## wurtzite AlN doped with 4.17% Nd on the cation sites, no applied stress, one quasirandom Al46Nd2N48 supercell, single-domain homogeneous reversal by way of the h-BN-type structure
r2SCAN+rVV10 results
remark: 4f levels left out
transition-state volume per cation: 20.22 Å^3
c/a ratio in the transition-state geometry: 1.273
calculated E_gap (at the transition state): 3.56 eV

## polar orthorhombic HfO2 (space group 29) with cation-site Mg at 6.25% and compensating O vacancies on 3.12% of the O sublattice, (111)-oriented film at -2% biaxial strain, single Hf30Mg2O62 special quasirandom structure
r2SCAN+rVV10 results
volume per cation: 32.38 Å^3
mean polar shift of the anions from ideal fluorite positions: 0.256 Å
(σ_xx + σ_yy)/2 with z along the plane normal, tensile positive: -7.7 GPa

## polar orthorhombic ZrO2 (space group Pca2_1) with 6.25% of the cations replaced by Ta and 3.12% of the anions replaced by N, unstressed, one Zr30Ta2O62N2 SQS, uniform polarization inversion, SA-type oxygen displacement across the cation planes, Pbcm structure on the path
r2SCAN+rVV10 results
transition-state volume per cation: 33.03 Å^3
calculated E_gap (at the transition state): 3.89 eV

## layered hexagonal AlN alloyed with Zn and Si (16.7% and 16.7% of the cation sublattice, respectively), flat layers imposed, ε_xx = ε_yy = 0% referred to the wurtzite phase's (0001) plane, one SQS realization, Al32Zn8Si8N48
r2SCAN+rVV10 results
volume per cation: 19.12 Å^3
c/a ratio: 1.485
(σ_xx + σ_yy)/2 with z along the plane normal, tensile positive: -27.0 GPa

## held-flat layered hexagonal AlN with As on the anion site at 2.08% occupancy, relaxed lattice, Al48N47As simulation cell
r2SCAN+rVV10 results
volume per cation: 19.82 Å^3
c/a ratio: 1.267

## layered hexagonal polymorph of AlN (kept unbuckled) containing 8.33% silicon in its cation sublattice and 8.33% carbon in its anion sublattice, zero pressure, one Al44Si4C4N44 SQS
r2SCAN+rVV10 results
volume per cation: 19.45 Å^3
c/a ratio: 1.276

## Zn+Sn co-substituted rocksalt GaN (cation-site fractions: 12.5% Zn, 12.5% Sn), zero pressure, one Ga36Zn6Sn6N48 SQS
r2SCAN+rVV10 results
volume per cation: 19.58 Å^3

## wurtzite AlN with Mg on 37.5% of the cation sites and W on 12.5% of the cation sites, stress-free, one quasi-random Al24Mg18W6N48 cell, uniform polarization reversal through the layered hexagonal structure
r2SCAN+rVV10 results
remark: an electronic state is unsure
transition-state volume per cation: 22.39 Å^3
c/a ratio in the transition-state geometry: 1.382

## ZB AlN containing 8.33% zinc and 8.33% tin (cation basis), zero pressure, one Al40Zn4Sn4N48 SQS
r2SCAN+rVV10 results
volume per cation: 21.70 Å^3

## In+Y co-substituted rocksalt AlN (cation-site fractions: 8.33% In, 8.33% Y), zero pressure, one Al40In4Y4N48 SQS
r2SCAN+rVV10 results
volume per cation: 18.43 Å^3

## Sc+P co-substituted Hf0.5Zr0.5O2 with the tetragonal P42/nmc structure (cation-site fractions: 6.25% Sc, 6.25% P), zero pressure, one Hf14Zr14Sc2P2O64 SQS
r2SCAN+rVV10 results
remark: the tetragonal cell is distorted, and is tetragonal only on average
volume per cation: 33.30 Å^3

## orthorhombic antipolar ZrO2 (space group No. 61, Pbca) containing magnesium on 6.25% of its cation sites and charge-balancing oxygen vacancies on 3.12% of its O sites, polar-phase (111) in-plane lattice, ε_∥ = -2%, this phase in its lowest-energy epitaxial orientation, single quasirandom Zr30Mg2O62 supercell
r2SCAN+rVV10 results
volume per cation: 33.13 Å^3
(σ_xx + σ_yy)/2 with z along the plane normal, tensile positive: -4.3 GPa

## wurtzite GaN co-doped with Zn (16.7% of cation sites) and Si (16.7% of cation sites), (0001) film, -2% biaxial strain, one Ga32Zn8Si8N48 SQS, lowest-barrier unconstrained switching path found, 48 f.u.
r2SCAN+rVV10 results
transition-state volume per cation: 21.85 Å^3
c/a ratio in the transition-state geometry: 1.718
calculated E_gap (at the transition state): 1.79 eV

## polar orthorhombic (Pca21) ZrO2 with Se on 3.12% of the anion sites, stress-free, Zr32O62Se2 cell, uniform polarization reversal with the polar and spacer layers swapping roles
r2SCAN+rVV10 results
transition-state volume per cation: 35.58 Å^3
calculated E_gap (at the transition state): 2.39 eV

## polar orthorhombic (Pca21) HfO2 with Ti on 6.25% of the cation sites, biaxially strained (0%) (001) film, single Hf30Ti2O64 SQS, coherent polarization reversal by exchange of the polar and nonpolar spacer layers
r2SCAN+rVV10 results
transition-state volume per cation: 33.26 Å^3
calculated E_gap (at the transition state): 3.49 eV

## ZnO, layered hexagonal, buckling suppressed by constraint, Be dopant on 25% of cation sites, ε_xx = ε_yy = +1% referred to the wurtzite phase's (0001) plane, one SQS realization, Zn36Be12O48
r2SCAN+rVV10 results
volume per cation: 20.57 Å^3
c/a ratio: 1.565
(σ_xx + σ_yy)/2 with z along the plane normal, tensile positive: -8.3 GPa

## polar orthorhombic HfO2 (space group 29) with cation-site Lu at 6.25% and compensating O vacancies on 1.56% of the O sublattice, biaxially strained (0%) (001) film, single Hf30Lu2O63 SQS, coherent polarization reversal by exchange of the polar and nonpolar spacer layers
r2SCAN+rVV10 results
transition-state volume per cation: 33.37 Å^3
calculated E_gap (at the transition state): 4.32 eV

## wurtzite Al0.75Sc0.25N with Si on 6.25% of the cation sites and compensating vacancies on 2.08% of the cation sites, (0001) film at +2% biaxial strain, one quasi-random Al32Sc12Si3N48 cell, uniform polarization reversal through the layered hexagonal structure
r2SCAN+rVV10 results
transition-state volume per cation: 20.41 Å^3
c/a ratio in the transition-state geometry: 1.340
calculated E_gap (at the transition state): 2.22 eV

## polar orthorhombic Hf0.5Zr0.5O2 (space group 29) with cation-site Sr at 3.12% and compensating O vacancies on 1.56% of the O sublattice, (001) film, +3% biaxial strain, one Zr16Hf15SrO63 SQS, lowest-barrier unconstrained switching path found, 32 f.u.
r2SCAN+rVV10 results
transition-state volume per cation: 35.37 Å^3
calculated E_gap (at the transition state): 3.93 eV

## orthorhombic antipolar ZrO2 (space group No. 61, Pbca) containing strontium on 6.25% of its cation sites and charge-balancing oxygen vacancies on 3.12% of its O sites, polar-phase (111) in-plane lattice, ε_∥ = 0%, this phase in its lowest-energy epitaxial orientation, single quasirandom Zr30Sr2O62 supercell
r2SCAN+rVV10 results
volume per cation: 34.46 Å^3
(σ_xx + σ_yy)/2 with z along the plane normal, tensile positive: 1.6 GPa

## orthorhombic antipolar HfO2 (space group No. 61, Pbca) containing strontium on 6.25% of its cation sites and charge-balancing oxygen vacancies on 3.12% of its O sites, polar-phase (001) in-plane lattice, ε_∥ = 0%, this phase in its lowest-energy epitaxial orientation, single quasirandom Hf30Sr2O62 supercell
r2SCAN+rVV10 results
volume per cation: 33.74 Å^3
(σ_xx + σ_yy)/2 with z along the plane normal, tensile positive: 2.1 GPa

## polar orthorhombic HfO2 (space group 29) with cation-site Sr at 3.12% and compensating O vacancies on 1.56% of the O sublattice, film orientation (001), biaxial strain +2%, one Hf31SrO63 SQS, switching path: uniform, via Pbcm, oxygen through the cation planes
r2SCAN+rVV10 results
transition-state volume per cation: 33.21 Å^3
calculated E_gap (at the transition state): 3.54 eV

## polar orthorhombic (Pca21) HfO2 with Y on 6.25% of the cation sites and P on 6.25% of the cation sites, stress-free, one quasi-random Hf28Y2P2O64 cell
r2SCAN+rVV10 results
volume per cation: 33.91 Å^3
mean polar shift of the anions from ideal fluorite positions: 0.214 Å

## wurtzite ZnO doped with 25% Cd on the cation sites, (0001) epitaxial film, biaxial strain of +2%, alloy modelled by one Zn36Cd12O48 SQS, spatially uniform P reversal passing through hexagonal BN-like layers
r2SCAN+rVV10 results
transition-state volume per cation: 23.75 Å^3
c/a ratio in the transition-state geometry: 1.413
calculated E_gap (at the transition state): 0.96 eV